Simulation summary

encounter complex in the gas-phase silyl-transfer reaction between RhCl3 and Si2Cl6 yielding Rh(SiCl3)Cl2 and SiCl4, singlet; ωB97X-D3(BJ); Rh-Cl distance (additional bond between the two reactants): 2.51 Å; Rh-Cl Mayer bond order (additional bond between the two reactants): 0.38; total Hirshfeld charge on the first reactant's atoms: -0.25 e
Hf$_{0.5}$Zr$_{0.5}$O$_2$ (polar orthorhombic Pca2₁) doped with Zn on 3.12% of the cation sublattice and charge-balanced by vacancies on 1.56% of O sites, epitaxial constraint: polar phase (001), biaxial strain -2%, orientation of lowest energy for this phase, 1 SQS, Zr$_{16}$Hf$_{15}$ZnO$_{63}$; r²SCAN+rVV10 (remark: not checked against measurements); shortest edge of the pseudocubic cell: 4.937 Å; middle edge of the pseudocubic cell: 5.138 Å; longest edge of the pseudocubic cell: 5.265 Å
low-density a-InGaZnO$_4$ model with ρ = 5.24 g·cm⁻³, O atom (neighbours Ga at 1.84 Å (which has 3 O), Zn at 1.99 Å (4 O), In at 2.04 Å (4 O); 3.5 Å from the defect) at an O vacancy holding one H (charge 0; as H on metal; the missing O was bonded to 2 In, 1 Ga and 1 Zn; nearest metals Zn at 1.7 Å, Ga at 1.9 Å, In at 2.3 Å, In at 2.6 Å and In at 3.9 Å); r²SCAN (remark: not checked against measurements; a learned potential made the glass; this form is never the stable one in HSE06); isotropic ¹⁷O hyperfine coupling: -67.9 MHz; principal ¹⁷O hyperfine value (smallest in size): -55.3 MHz; principal ¹⁷O hyperfine value (middle in size): -56.2 MHz; principal ¹⁷O hyperfine value (largest in size): -92.1 MHz
the reaction Rh(acac)(cod)* → Rh(cod)* + acac* on Rh(211) precovered with 11.2 B per nm², 1.78 nm² cell, acac: acetylacetonate, cod: 1,5-cyclooctadiene; rev-vdW-DF2; Rh-O distance in the transition state (breaking bond): 2.47 Å; magnitude of the transition state's imaginary frequency (rigid slab): 25 cm-1; net Bader charge on the adsorbate in the transition state: -0.79 e; zero-point correction to the forward barrier: -0.03 eV
bond scission in CHC* yielding C2* + H* on Si-terminated NbSi$_2$(10-12) after adsorption of an additional 11.7 Si atoms nm⁻², slab cell with a surface area of 1.53 nm²; rev-vdW-DF2 (remark: not checked against measurements; the surface itself rearranges; the layer rearranges into a lower form than its reference; the layer has a lower arrangement that the search missed); reaction energy (each species adsorbed separately): 0.33 eV
the aqueous cleavage of the Mo-N bond of MoO2(OH)-NHMoO2OH (a cluster model of the oxidised surface of a nitride of Mo) by F⁻, 3 further explicit waters, etchant at 1 mol/L, a path on which the metal first binds the new group; r²SCAN-D4/SMD//B3LYP-D4 (remark: this method missed its lab check; the change with temperature is unreliable; the metal has fewer neighbors than in many solids, so may react far more easily than its film; the metal may hold too few waters; ωB97M-V's barriers on metals are below measured ones; forms with a further bridge, which can be much lower, were left out); log10 of the Eyring rate per bond in s⁻¹ (80 °C, 1 mol/L of etchant): 10.4
reaction Zr(MeCp)2* → Zr(MeCp)* + (MeCp)* on Al-terminated D023-ZrAl3(110); optB88-vdW//rev-vdW-DF2 (remark: this method puts whole depositions too far uphill); reaction energy (each species adsorbed separately): -0.45 eV
H-terminated 4H-SiC(0001) (one H per surface Si atom), etch step (*C)3Si• + CH3Cl(g) → (*C)3SiCl + CH3(g) (the dangling bond taking Cl from CH3Cl), A$_{cell}$ = 0.98 nm²; HSE06-D3(BJ)//r²SCAN+rVV10 with a ωB97M-V cluster correction (remark: r2SCAN+rVV10 missed its lab check on barriers; on the hexagonally stacked one of this polytype's two terraces; semilocal DFT tends to lower or remove radicals' barriers); activation barrier (from the adsorbed state): 0.23 eV; transition-state energy (relative to the separated reactants): 0.02 eV; reverse barrier (from the adsorbed products): 1.45 eV; overall barrier (largest rise from any state to a later one, desorption included): 0.23 eV
clean (100)-oriented TiN surface, C atom (in C2H6N; bonded to 3 H and N; one of 2 alike) of the adsorbed product of the step W(NtBu)2(NMe2)2 → W(NtBu)2(NMe2)* + NMe2*, adsorbed at a surface density of 0.86 × 10¹⁴ per cm²; r²SCAN ΔSCF on r²SCAN+rVV10 geometries (remark: its lab check passed, but had no case like this; the product may have lower forms; the hole is probably overscreened in this small cell); core-level C 1s binding energy (from the Fermi level, calibrated to one measured line): 285.89 eV
Ge, substitutional aluminum neighboring a hydrogen interstitial defect (Al$_{Ge}$–H$_{i}$), at the measured lattice, charge 0, Cs symmetry, atom: the defect's H, with 1 Ge and 1 Al as neighbours; r²SCAN (remark: the cell may be too small); bond angle Ge-H-Al: 150 degrees
amorphous gallium zinc oxide with an atomic Ga:Zn ratio of 1:2, O atom (of a hydroxyl; neighbours Ga at 1.94 Å (which has 3 O), Ga at 1.99 Å (5 O); H at 0.974 Å; 0.97 Å from the defect) at interstitial H (charge -1; as a hydroxyl; nearest metals Ga at 2.3 Å, Ga at 2.5 Å, Ga at 2.5 Å, Zn at 3.0 Å and Zn at 3.5 Å); HSE06 on r²SCAN geometries (remark: such values missed their lab check; a learned potential made the glass; metals trap two of the electrons, and in HSE06 such forms are almost never as stable as charge +1); quadrupole coupling C_Q of ¹⁷O: 6.93 MHz; field-gradient asymmetry η: 0.75
Si$_3$N$_4$/Al$_{0.25}$Ga$_{0.75}$N (polar faces), Si atom (bonded to 4 N at 1.69 to 1.77 Å; 1.7 Å from the defect's centre; 4.3 Å into the amorphous Si3N4 from the interface at the N face (000-1) of Al0.25Ga0.75N) at an N dangling bond (backed by two Si) (charge 0; spin moment 1 μB; 3.4 Å into the amorphous Si3N4 from the interface at the N face (000-1) of Al0.25Ga0.75N) in a stack; HSE06 ΔSCF (remark: atoms' shifts narrowly missed their lab check; one small model of the interface; the mean of any spin-split line; the frozen core made Si's shifts 12% too large in test molecules); core-level Si 2p binding-energy shift (relative to the mean line inside the amorphous Si3N4 without the defect): 0.14 eV
amorphous In-Ga-Zn oxide (In:Ga:Zn = 3:2:1), Ga atom (bonded to 4 O; 2.63 Å from the defect) at interstitial H (charge -1; as a hydroxyl; nearest metals Ga at 2.5 Å, Ga at 2.6 Å, Ga at 2.6 Å, In at 2.8 Å and In at 2.8 Å); r²SCAN (remark: such values missed their lab check; a learned potential made the glass; it may ionize in a larger cell; metals trap two of the electrons, and in HSE06 such forms are almost never as stable as charge +1; includes a lasting rearrangement of the glass); quadrupole coupling C_Q of ⁷¹Ga: -18.4 MHz; field-gradient asymmetry η: 0.54
Ti_Ru in a-Ru$_{72}$B$_{28}$, mean across local environments, one per site; r²SCAN (remark: not checked against measurements; a learned potential made the glass); substitution energy (against bulk Ti and bulk Ru): -1.81 eV
Pt in Fm-3m, Ta on Pt's site at the top of the slip by 1/6[11-2] on (111); RPBE on r²SCAN geometries (remark: not checked against measurements); segregation energy (on the site nearest the fault plane, negative if bound): -0.048 eV; segregation energy (on the lowest site near the fault, negative if bound): -0.079 eV
gas-phase ion-pair formation e⁻ + Ti(OMe)4(AsH3) → Ti(OMe)4⁻ + AsH3⁺ + e⁻; r²SCAN-D4//ωB97X-D3(BJ) (remark: not checked against measurements); thermochemical threshold energy at 0 K: 9.78 eV
two-layer HfSSe on HfSe$_2$ heterostructure in the AbC CaB stacking, with S-Hf-Se sequence from the bottom in the top layer, stacking order: bottom → top, anions: uppercase, in-plane lattices: strained to match; rev-vdW-DF2 (remark: not checked against measurements; sensitive to the choice of valence shells); energy relative to AbC AbC stacking: 79.73 meV per unit cell; interlayer spacing between the facing atomic planes: 3.563 Å
aqueous [Ba(C$_6$H$_5$O$_7$)(OH)(H$_2$O)$_6$]²⁻ ion, distorted bicapped square antiprismatic, singlet, ligand bound by 1 alcohol OH and 2 carboxyl O, protonated at coordinated alcohol O; ligand, in any protonation state: citrate; ωB97M-V/SMD//B3LYP-D4 with no outer waters; Wiberg bond order from Ba to the ligand's alcohol OH: 0.04; highest Wiberg bond order from Ba to the ligand's carboxyl O: 0.06; lowest Wiberg bond order from Ba to water: 0.03; highest Wiberg bond order from Ba to water: 0.04
amorphous In-Zn oxide (In:Zn = 1:3), Zn atom (neighbours O at 1.86, 1.87 and 1.94 Å; nearest metal Zn at 3.03 Å; 2.13 Å from the defect) at an O vacancy (charge +2; the missing O was bonded to 1 In and 3 Zn; nearest metals Zn at 2.1 Å, Zn at 2.1 Å, In at 2.5 Å, Zn at 2.8 Å and In at 3.3 Å); r²SCAN (remark: not checked against measurements; a learned potential made the glass; without the cell's charged background, about 0.2 eV higher per unit of positive charge; with the core hole its sign may differ); initial-state Zn 1s binding-energy shift (relative to its element's mean in the defect-free film): 1.03 eV; initial-state Zn 1s binding-energy shift (relative to the same atom without the defect): 0.78 eV
Si on C's site near the interface of nitrided SiO2 on the polar faces of 4H-SiC, 3.1 Å into the 4H-SiC from interface 2, the C face, (000-1), of 4H-SiC against nitrided SiO2, at a site bonded to 4 Si; r²SCAN (remark: one site in one model; shallow levels aren't counted); stable charge with the Fermi level at the VBM of 4H-SiC: 1 e; stable charge with the Fermi level at the CBM of 4H-SiC: -2 e
H-precovered InN(000-1), reaction SiH4(g) + H* → SiH3* + H2(g) (exchange with a surface group; the molecule's H atom bonds to the surface group's H atom, and the rest of the molecule stays on the surface) at a surface N atom, three-quarters of the surface atoms H-terminated, A = 1.30 nm² per cell; r²SCAN+rVV10; H-H distance at the transition state (a bond that the reaction forms): 1.00 Å; Si-H distance at the transition state (a bond that the reaction breaks): 2.15 Å; N-H distance at the transition state (a bond that the reaction breaks): 1.33 Å; lower bound on the transition state's imaginary frequency: 1076 cm-1
hafnon (HfO$_4$Si), phosphorus dopant on a silicon site neighboring a phosphorus dopant on a silicon site (PSi–PSi), charge -1, spin 1/2, about C1 symmetry, nucleus: P with 3 O at 1.55 to 1.58 Å and 1 P at 2.23 Å, part of the defect, 2.23 Å from the atom with the most spin; DD-PBE0 on HSE06 geometries (remark: this charge is never the stable one); net spin on the atom (in its Voronoi cell): 0.069 electrons
the gas-phase protolysis Ni(CH2CHCH2)Cp + (CH3)3CNH2 → Ni((CH3)3CNH)Cp + CH3CHCH2; ωB97X-D3(BJ); activation entropy at 298 K and 1 bar (from separated reactants, triplet path): -163.2 J/(mol K); zero-point contribution to the activation enthalpy (from separated reactants, triplet path): -13.1 kJ/mol
polar orthorhombic (Pca21) HfO$_2$ with Y on 6.25% of the cation sites and Nb on 6.25% of the cation sites, epitaxial constraint: polar phase (001), biaxial strain +2%, orientation of lowest energy for this phase, 1 SQS, Hf$_{28}$Y$_2$Nb$_2$O$_{64}$; r²SCAN (remark: not checked against measurements); energy relative to the polar Pca21 film: -12.3 meV per formula unit